[DFT-r2SCAN] rhombohedral Ga4NiCo2Ir in R-3m, (11-20) facet, film thickness 4.1 Å: mean distance to the nearest neighbour = 2.505 Å, distance between the film's outermost nuclei = 2.235 Å, shortest distance between two atoms = 2.491 Å
[DFT-r2SCAN] hexagonal InHf4C2Sb in P-6m2, (11-20) facet, film thickness 5.0 Å: mean distance to the nearest neighbour = 2.373 Å, distance between the film's outermost nuclei = 4.264 Å, shortest distance between two atoms = 2.132 Å
[DFT-r2SCAN] tetragonal Ti2Zr3Mg in P4/mmm, (110) facet, film thickness 4.3 Å: mean distance to the nearest neighbour = 2.814 Å, distance between the film's outermost nuclei = 2.079 Å, shortest distance between two atoms = 2.726 Å
[DFT-r2SCAN] tetragonal Cu4Ag3 in I4/mmm, (100) facet, film thickness 7.1 Å: mean distance to the nearest neighbour = 2.546 Å, distance between the film's outermost nuclei = 6.195 Å, shortest distance between two atoms = 2.383 Å
[DFT-PBEsol] BiPd4Pt, (010) film, thickness ≈ 8 Å, indices referred to the ordered cell, Ni substituted for the outermost Pd: mean distance to the nearest neighbour = 2.543 Å, height between the outermost atoms = 6.261 Å, distance from a replaced site to the nearest atom of the rest of the film = 2.519 Å
[DFT-PBEsol] monoclinic KO3I in P21/m, (010) facet, film thickness 12.7 Å: mean distance to the nearest neighbour = 1.978 Å, distance between the film's outermost nuclei = 11.30 Å, shortest distance between two atoms = 1.809 Å
[HSE06+D3] SrS2O6 in R3, sheet, 4 layers: mean distance to the nearest neighbour = 1.562 Å, height between the outermost atoms = 20.05 Å, mean spacing of the layers = 5.737 Å
[DFT-r2SCAN] orthorhombic Al2Sr3Ge2 in Immm, (010) facet, film thickness 9.6 Å: mean distance to the nearest neighbour = 2.830 Å, distance between the film's outermost nuclei = 7.699 Å, shortest distance between two atoms = 2.503 Å
[DFT-PBEsol] tetragonal Cu4NiRh in P4/mmm, (110) facet, film thickness 7.3 Å: mean distance to the nearest neighbour = 2.457 Å, distance between the film's outermost nuclei = 5.529 Å, shortest distance between two atoms = 2.389 Å
[DFT-r2SCAN] cubic GaAgPtMg in F-43m, (110) facet, film thickness 11.1 Å: mean distance to the nearest neighbour = 2.648 Å, distance between the film's outermost nuclei = 9.696 Å, shortest distance between two atoms = 2.502 Å
[DFT-HSE06] rhombohedral indium(III) oxide, (11-20) facet, film thickness 11.0 Å: mean distance to the nearest neighbour = 2.092 Å, distance between the film's outermost nuclei = 10.41 Å, shortest distance between two atoms = 2.002 Å
[DFT-HSE06] CaMg2P2O8 in P-3, (10-11) surface, 11.5 Å film: mean distance to the nearest neighbour = 1.646 Å, distance between the film's outermost nuclei = 10.31 Å, shortest distance between two atoms = 1.506 Å
[r2SCAN+D3(BJ)] rhombohedral SnVTiS6 in R3, sheet, 2 monolayers: mean distance to the nearest neighbour = 2.342 Å, height between the outermost atoms = 8.440 Å, mean spacing of the layers = 5.658 Å
[DFT-PBEsol] Ag3Au2, (100) film, ca. 10 Å thick, outermost silver exchanged for zinc: mean distance to the nearest neighbour = 2.670 Å, height between the outermost atoms = 7.209 Å, distance from a replaced site to the nearest atom of the rest of the film = 2.620 Å
[DFT-HSE06] monoclinic SnGeBi2Se5 in Cm, (010) facet, film thickness 11.6 Å: mean distance to the nearest neighbour = 2.640 Å, distance between the film's outermost nuclei = 9.236 Å, shortest distance between two atoms = 2.519 Å
[DFT-r2SCAN] LaCO in C2/m, (010) surface, 4.0 Å film: mean distance to the nearest neighbour = 1.902 Å, distance between the film's outermost nuclei = 2.044 Å, shortest distance between two atoms = 1.255 Å
[DFT-PBEsol] CuPd8, (110) film, ~12 Å thick ({100} of the parent cubic lattice), outermost Pd replaced by Ni: mean distance to the nearest neighbour = 2.530 Å, height between the outermost atoms = 9.002 Å, distance from a replaced site to the nearest atom of the rest of the film = 2.457 Å
[DFT-r2SCAN] cubic FeWV2 in Fm-3m, (110) facet, film thickness 8.3 Å: mean distance to the nearest neighbour = 2.463 Å, distance between the film's outermost nuclei = 6.306 Å, shortest distance between two atoms = 2.373 Å
[DFT-r2SCAN] trigonal dimolybdenum carbide in P-31m, (10-10) facet, film thickness 18.0 Å: mean distance to the nearest neighbour = 2.084 Å, distance between the film's outermost nuclei = 16.57 Å, shortest distance between two atoms = 1.995 Å
[DFT-r2SCAN] orthorhombic In2PdPt2Zr3Mg in Amm2, (010) facet, film thickness 6.5 Å: mean distance to the nearest neighbour = 2.707 Å, distance between the film's outermost nuclei = 4.841 Å, shortest distance between two atoms = 2.580 Å
[DFT-PBEsol] hexagonal Co3FeY2 in P63/mmc, (10-10) facet, film thickness 13.2 Å: mean distance to the nearest neighbour = 2.536 Å, distance between the film's outermost nuclei = 12.06 Å, shortest distance between two atoms = 2.315 Å
[DFT-r2SCAN] hexagonal CuNiSr2 in P63/mmc, (10-10) facet, film thickness 3.6 Å: mean distance to the nearest neighbour = 2.607 Å, distance between the film's outermost nuclei = 3.160 Å, shortest distance between two atoms = 2.358 Å
[DFT-r2SCAN] ZrAu in P4/nmm, (101) surface, 12.2 Å film: mean distance to the nearest neighbour = 2.851 Å, distance between the film's outermost nuclei = 11.51 Å, shortest distance between two atoms = 2.817 Å
[HSE06+D3] WMoSe2Te2 in Cm, sheet, 1 layer: mean distance to the nearest neighbour = 2.575 Å, height between the outermost atoms = 3.641 Å, lattice constant a = 3.376 Å, lattice constant b = 5.848 Å